Simulation summary

the reaction CH3CH2C(O)CHCHCHCH* + O* → CH3CH2C(O)CHCHCHC* + OH* on Ru(0001)
functional: RPBE//rev-vdW-DF2
activation barrier from the separately adsorbed reactants: 1.54 eV

the reaction Al(CH3)2ClI* + ScI2* → Al(CH3)ClI* + Sc(CH3)I2* on Al/Sc-terminated Al3Sc(111)
functional: optB88-vdW//rev-vdW-DF2
remark: the same calculation in rev-vdW-DF2 missed its lab check; close to its periodic image, so may depend on the cell's size; the barrier may be too low, as DFT didn't follow the whole path; a lower minimum lies just before the saddle; only an estimate, as no saddle converged
activation barrier from the separately adsorbed reactants: 1.05 eV

CHCHC(C)O* + O* → CCHC(C)O* + OH* step on the (321) surface of Mo
functional: r2SCAN+rVV10//rev-vdW-DF2
remark: the same calculation in rev-vdW-DF2 missed its lab check
activation barrier from the separately adsorbed reactants: 1.30 eV

Al(C₂H₅)₃* + RhCl₃* → Al(C₂H₅)₃Cl* + RhCl₂* on RhAl(110) (Al/Rh termination)
functional: optB88-vdW//rev-vdW-DF2
remark: the same calculation in rev-vdW-DF2 missed its lab check; only an estimate, as no saddle converged
activation barrier from the separately adsorbed reactants: 0.59 eV

CHCCHC* + O* → CCHCC* + OH* step on the (0001) surface of Co
functional: rev-vdW-DF2
remark: this method missed its lab check
activation barrier from the separately adsorbed reactants: 1.58 eV

cyclo[CH₂CHCHCHCHCHCHCH]* + O* → cyclo[CHCHCHCHCHCHCHCH]* + OH* on Cu(111)
functional: rev-vdW-DF2
remark: this method missed its lab check
activation barrier from the separately adsorbed reactants: 0.48 eV

the reaction TaBr5* + AlCl3* → AlBrCl3* + TaBr4* on Al-terminated Al3Ta(110)
functional: rev-vdW-DF2
remark: this method missed its lab check; close to its periodic image, so may depend on the cell's size; further bonds break past the saddle
activation barrier from the separately adsorbed reactants: 0.47 eV

surface step TiCl₄* + SiH₃* → TiCl₃* + SiH₃Cl* on the silicon-terminated (111) face of C54 TiSi₂
functional: r2SCAN+rVV10//rev-vdW-DF2
remark: the same calculation in rev-vdW-DF2 missed its lab check; further bonds break past the saddle
activation barrier from the separately adsorbed reactants: 0.39 eV

reaction CuCl* + Al* → AlCl* + Cu* on Al-terminated θ-CuAl2(001) precovered with 15.7 Al per nm², simulation cell of 1.46 nm² in the surface plane
functional: rev-vdW-DF2
remark: this method missed its lab check on clean surfaces' barriers; the surface itself rearranges; an adsorbed state may be short-lived; it may split as it lands; the barrier may be too low, as DFT didn't follow the whole path; only an estimate, as no saddle converged
activation barrier from the separately adsorbed reactants: 0.34 eV

reaction TaCp(CO)4* + H* → Ta(CO)4* + CpH* on Si-terminated TaSi2(10-12)
functional: optB88-vdW//rev-vdW-DF2
remark: the same calculation in rev-vdW-DF2 missed its lab check; the surface itself rearranges; a lower path, on which other bonds change too, may exist; DFT didn't follow the whole path
activation barrier from the separately adsorbed reactants: 1.57 eV

the reaction AlI2* + CoCl2* → AlClI2* + CoCl* on Al/Co-terminated CoAl(110)
functional: r2SCAN+rVV10//rev-vdW-DF2
remark: the same calculation in rev-vdW-DF2 missed its lab check; a bond is so stretched that an adsorbate may be little more than its pieces; the energy of spin polarization is rev-vdW-DF2's; close to its periodic image, so may depend on the cell's size; may be too high, as its change with spin is borrowed; only an estimate, as no saddle converged; the slab's lower magnetic state isn't used; further bonds break past the saddle
activation barrier from the separately adsorbed reactants: 0.00 eV

cyclo[C(CHCH)CCHCHCH]* + O* → cyclo[C(CCH)CCHCHCH]* + OH* on Rh(211)
functional: optB88-vdW//rev-vdW-DF2
remark: the same calculation in rev-vdW-DF2 missed its lab check
activation barrier from the separately adsorbed reactants: 1.44 eV

reaction HI* + O* → OH* + I* on Al/Ir-terminated IrAl(110)
functional: r2SCAN+rVV10//rev-vdW-DF2
remark: the same calculation in rev-vdW-DF2 missed its lab check; the top lies below the separated reactants or products
activation barrier from the separately adsorbed reactants: -0.07 eV

reaction of adsorbed Al(C₂H₅)₃ with adsorbed TiF₄ to give adsorbed Al(C₂H₅)₃F and adsorbed TiF₃ on Al-terminated γ-TiAl(110)
functional: rev-vdW-DF2
remark: this method missed its lab check; only an estimate, as no saddle converged
activation barrier from the separately adsorbed reactants: 0.84 eV

CH₃CO* + O* → CH₂CO* + OH* step on the (111) surface of Ir
functional: rev-vdW-DF2
remark: this method missed its lab check; the barrier may be too low, as DFT didn't follow the whole path
activation barrier from the separately adsorbed reactants: 1.24 eV

reaction Ti(N(CH3)2)2N* + H* → Ti(N(CH3)2)N* + HN(CH3)2* on N/Ti-terminated TiN(100)
functional: optB88-vdW//rev-vdW-DF2
remark: the same calculation in rev-vdW-DF2 missed its lab check; the saddle is only one stage's, and another may be higher; DFT didn't follow the whole path
activation barrier from the separately adsorbed reactants: 1.56 eV